DFT results

When bis(cyclopentadienyl)dihydridomolybdenum adsorbed on a full inhibitor layer of aniline (bound by aniline → C6H6N* + ½ H2; 2.6 per nm²) on bare Mo(110) slab (A = 1.54 nm² per cell) is calculated with r2SCAN+rVV10, the minimum distance between hydrogen atoms of the molecule and hydrogen atoms of the inhibitors is 2.02 Å, the z(Mo, precursor) − z(top heavy atom, undisturbed layer) is 3.6 Å and the Bader net charge of the adsorbate is 0.01 e.

When the recoil ejection of SiH from the surface of (110) face of silicon with one hydrogen atom bonded to each outermost atom (whole SiH group kicked along the outward surface normal, 3 Si–Si bonds to the surface, group's Si atom 1.22 Å below the topmost atom, 1.25 nm² cell, 0 K) is calculated with PBEsol on r2SCAN geometries (remark: the same calculation in r2SCAN missed its lab check on differences between elements' cohesive energies), the neutral SiH removal energy at frozen geometry is 7.33 eV.

We ran B2GP-PLYP-D3(BJ)//ωB97X-D3(BJ) on the gas-phase dissociative ionization e⁻ + Rh(acac)(C2H4) → Rh(C2H4) + acac⁺ (rearranged) + 2 e⁻ (acac: acetylacetonato) (remark: not checked against measurements) and found that its thermochemical onset at 0 K is 11.86 eV.

When Au substituting for W in amorphous W₂C (site-averaged) is calculated with PBEsol on r2SCAN geometries (remark: not checked against measurements; a learned potential made the glass; only 1 site gave a value; sites were chosen for an easy hop of the host's atom), the Eb(solute–V_W), neighbouring pair, positive for attraction is -0.74 eV and the vacancy-hop activation energy relative to W self-diffusion (migration barrier difference minus binding energy) is 0.74 eV.

When a Ga atom (bonded to 4 O; 3.34 Å from the defect) at an O vacancy holding one H (charge -1; as H on metal; the missing O was bonded to 1 In, 1 Ga and 2 Zn; nearest metals Ga at 2.0 Å, In at 2.1 Å, Zn at 2.3 Å, Zn at 2.4 Å and In at 3.6 Å) in amorphous InGaZnO4 is calculated with r²SCAN (remark: not checked against measurements; a learned potential made the glass; it may ionize in a larger cell; metals trap two of the electrons, and in HSE06 such forms are almost never as stable as charge +1; without the cell's charged background, about 0.2 eV higher per unit of positive charge; with the core hole its sign may differ), the initial-state ΔBE(Ga 1s) vs. the Ga mean in the defect-free film is -0.15 eV and the initial-state contribution to the Ga 1s binding energy shift, referenced to the same atom with no defect present is 0.09 eV.

When the reaction MoO2Br2(g) + 5 SiH3N(CH3)2(g) → MoSi2(s) + 5 CH3NCH2(g) + SiBr2(g) + 2 SiO(g) + 10 H2(g) is calculated with CCSD(T) with measured sublimation enthalpies and rev-vdW-DF2's formation energy of the solid, the enthalpy change of the reaction at 298 K is 6.84 eV.

When a Si dangling bond (backed by three Si) near the interface of SiO2 on Si(001) (0.7 Å into the Si from interface 2, total charge 0, reaction: Si-H → bare Si + H on a nearby anion) is calculated with r2SCAN + transition-state theory with a kT/h prefactor (remark: one path at one site in one model; the same calculation in HSE06 missed its lab check), the lg(kf/s⁻¹), ZPE-corrected, at 125 °C is -16.6 and the lg(kf/s⁻¹), ZPE-corrected, at 400 °C is -4.3.

When SiMe3(NEt2) adsorbed on bare W(110) (non-dissociative adsorption, θ = 0.88 nm⁻²) is calculated with r2SCAN+rVV10, the net charge of the adsorbed species by Bader partitioning is -0.10 e and the Φ(with adsorbate) − Φ(without adsorbate) is -1.56 eV.

We ran harmonic transition-state theory on r2SCAN+rVV10//rev-vdW-DF2 on the reaction OOH* → OH* + O* on Ru(0001) (remark: the same calculation in rev-vdW-DF2 missed its lab check on barriers; the path may not begin at the reactant's pose; no saddle was found on the path) and found that its log10 of the reverse rate coefficient in s⁻¹ per surface site at 300 °C, for unit coverages of the reacting species is -21.6.

When an isolated pair of neutral C and Pt atoms (lowest electronic state found, positive if the Pt end is positive) is calculated with scalar-relativistic r2SCAN, the μ at 0.5 Å separation is -0.49 D, the μ at 0.6 Å separation is -2.86 D, the μ at 0.7 Å separation is -5.27 D, the μ at 0.8 Å separation is -3.80 D, the μ at 0.9 Å separation is -2.74 D and the μ at 1 Å separation is -1.81 D.

We ran r²SCAN on a Ga atom (with a share of the trapped electrons; neighbours O at 1.84, 1.89 and 2.03 Å; nearest metal Ga at 2.57 Å; 1.54 Å from the defect) at an O vacancy (charge 0; the missing O was bonded to 3 Ga; nearest metals Ga at 1.4 Å, Ga at 1.5 Å, Ga at 2.3 Å, Ga at 2.7 Å and Ga at 3.4 Å) in amorphous In-Ga-O with In:Ga = 1:5 (remark: a learned potential made the glass; includes a lasting rearrangement of the glass) and found that its change in atomic-sphere s occupancy Δns (same atom, with the defect minus without) is 0.10.

We ran r²SCAN on a defect complex of an O vacancy and 2 N substituted for 2 adjoining O in the vicinity of the a-SiO₂–a-InGaZnO₄ interface (structural model 2) (1.2 Å into the a-InGaZnO₄ from interface 1) (remark: one site in one model; one charge is only metastable; the glass itself may hold the carrier; includes a wider rearrangement of the stack; the same calculation in HSE06 missed its lab check) and found that its thermodynamic transition level ε(+3/+1) relative to the valence band maximum of amorphous InGaZnO₄ is -0.27 eV and its thermodynamic transition level ε(+2/+1) relative to the valence band maximum of amorphous InGaZnO₄ is -0.87 eV.

When Nb-substituted SnO₂ (P42/mnm, Sn-site dopant fraction x = 6.25%, N_Nb = 1.7×10²¹ cm⁻³) (regularly spaced neutral dopants, constrained to the pristine r2SCAN cell, no SO coupling) is calculated with LAK on r2SCAN geometries (remark: the same calculation in HSE06 missed its lab check; dopant states pin the Fermi level, so the carrier count is an estimate), the calculated bandgap shift upon doping, measured between the host-like band edges is 0.220 eV.

When a hafnium atom occupying a boron lattice site in cubic BAs (charge state +1, Hf relaxed off-center) is calculated with GGA-PBEsol (remark: from a small supercell, whose images affect the defect strongly), the interatomic distance from Hf to each of its 3 nearest As among the neighbours of Hf and of its original site is 2.41 Å, the Hf–As stretching force constant for the 3 nearest As atoms among the neighbors of Hf and of its initial site is 15.7 eV/Å², the interatomic distance from Hf to each of its 3 nearest B among the neighbours of Hf and of its original site is 2.61 Å, the Hf–B stretching force constant for the 3 nearest B atoms among the neighbors of Hf and of its initial site is 2.0 eV/Å², the Hf–As distance (4th nearest As among the neighbors of Hf and of its original site) is 2.91 Å and the Hf–As stretching force constant for the 4th nearest As among the neighbors of Hf and of its initial site is 1.9 eV/Å².

We ran CCSD(T)//ωB97X-D3(BJ) on the gas-phase ion-pair formation e⁻ + ZnMeF → ZnF⁻ + CH3⁺ + e⁻ (remark: not checked against measurements) and found that its thermochemical onset at 0 K is 11.20 eV.

When a Zn atom (bonded to 4 O at 1.91 to 2.07 Å) in amorphous In-Ga-Zn oxide (In:Ga:Zn = 1:1:4) (defect-free, quenched sample 4) is calculated with LAK on r2SCAN geometries (remark: such values missed their lab check; a learned potential made the glass), the C_Q(⁶⁷Zn) is 24.3 MHz.

When TiO₂ (anatase, 12 f.u.) with 4 of the Ti sites occupied by Al and 2 of the O sites vacant (space group C2/c, lowest-energy configuration sampled, fully relaxed at zero pressure, a ≤ b in the parent anatase frame, single domain, strain held fixed, 0 K) is calculated with r2SCAN+rVV10 with PBEsol's Born charges and ε∞ (remark: this method missed its lab check), the average static dielectric constant is 16.1, the εs along a is 15.4, the static permittivity in the b direction is 16.8 and the zero-frequency relative permittivity for E ∥ c is 16.1.

We ran HISS on a vanadium atom occupying an indium lattice site in bixbyite In₂O₃ in Ia3̄, #206 (6-coordinate In site, mean In–O bond length 2.19 Å, spin-only moments 1 μB (charge +1) and 2 μB (charge 0)) (remark: this method missed its lab check) and found that its transition level ε(+/0) measured from the VBM is 2.37 eV and its transition level ε(+/0) measured down from the CBM is 1.18 eV.

When the Cl-loss channel forming SnI⁻ in DEA to gaseous SnClI is calculated with PBE0-D3(BJ)//ωB97X-D3(BJ) (remark: not checked against measurements), the thermochemical onset at 0 K is 2.29 eV.

We ran DD-PBE0 on HSE06 geometries on a carbon atom occupying an oxygen lattice site in monoclinic ZrO₂ in P2₁/c, #14 (charge -1, spin 1/2, on the O site with 4 Zr at a mean 2.21 Å, about C1 symmetry, nucleus: O with 4 Zr at 2.16 to 2.25 Å, 2.69 Å from the atom with the most spin) (remark: this charge is never the stable one) and found that its isotropic ¹⁷O HFCC is -8.69 MHz, its ¹⁷O axial hyperfine parameter b with A∥ = a + 2b is -5.10 MHz, its quadrupolar coupling constant χ of oxygen-17 is -0.73 MHz and its site spin magnetisation (Voronoi-cell integration) is 0.032 electrons.

We ran HSE on an iridium atom occupying a hafnium lattice site in monoclinic HfO₂ in P2₁/c, #14 (net magnetization 0 μB (q = +1), 1 μB (q = 0)) (remark: the spin is unsure; a lower electronic state was found; such energies were too low in their lab check) and found that its classical (Franck-Condon) emission energy for radiative electron capture at charge +1 is 2.60 eV and its optical ionization energy (vertical) for electron detrapping from charge 0 is 5.43 eV.

We ran transition-state theory on rev-vdW-DF2//r2SCAN+rVV10 on the reaction [C4H10O3P]* + Ru(tmm)(CO)3 → [C4H10O3P]Ru(tmm)(CO)2* + CO (Ru(tmm)(CO)3 = tricarbonyl(trimethylenemethane)ruthenium) at a full inhibitor layer of butylphosphonic acid (bound by BuPO3H2 + OH* → PC4H10O3* + H2O; 3.4 per nm²), less one molecule per cell, on amorphous TiO₂ film surface with an areal OH density of 4.1/nm² (1.46 nm² supercell, gas pressure 10 Pa) (remark: not checked against measurements; a lower path may exist; a spectator ligand has slipped on or left its metal; from a constrained structure, not a true saddle; one patch of a glass that a learned potential made; the constraint may raise the top; the reference layer relaxed to a lower form; the true top may be higher; with estimated vibrations) and found that its Ea(from adsorbed state, 250 °C) in the Arrhenius rate law is 1.90 eV, its log10 of the surface reaction rate constant relative to the adsorbed state, k in s⁻¹, T = 250 °C is -5.6 and its log10 of the fraction of impinging molecules that react at 250 °C is -19.7.

We ran HSE06 on r2SCAN geometries on a Ga atom (bonded to 4 O; 3.44 Å from the defect) at an O vacancy holding two H (charge +2; as one H on metal and a hydroxyl; the missing O was bonded to 2 In and 2 Ga; nearest metals Ga at 2.0 Å, In at 2.2 Å, Ga at 2.2 Å, In at 2.7 Å and Ga at 3.4 Å) in amorphous In-Ga-O with In:Ga = 3:1 (remark: such values missed their lab check; a learned potential made the glass; the sign means little, as η is near 1) and found that its ⁷¹Ga quadrupole coupling C_Q (eQV_zz/h) is -14.7 MHz.

When gaseous BiO (name: bismuth monoxide) is calculated with ωB97X-D3(BJ), the zero point energy (ZPE) is 0.052 eV and the harmonic wavenumber (ωe) is 832 cm^-1.